Simulation summary

MACE-MPA-0 (machine-learned potential) gives a neutral Nb vacancy in HfNbTe4 (P-3m1) (24-atom cell, from the pure elements) (remark: doubtful: it includes the strain energy of another functional's geometry) a formation energy of 2.24 eV.
PBEsol gives the neutral point defect Ag_Sr (4-fold site) in Sr3Ag2 (R-3) (30-atom cell, Ag-rich growth conditions) a formation energy of 0.74 eV.
MACE-MPA-0 (machine-learned potential) predicts that the neutral point defect N_i in YIrAsO (P4/nmm) (32-atom supercell, referenced to the pure elements) has a formation energy of 1.79 eV.
LDA gives the neutral point defect V_Br (site 1 of 2) in Na2AgSbBr6 (R3) (40-atom supercell, referenced to the pure elements) (remark: doubtful: it includes the strain energy of another functional's geometry) a formation energy of 2.89 eV.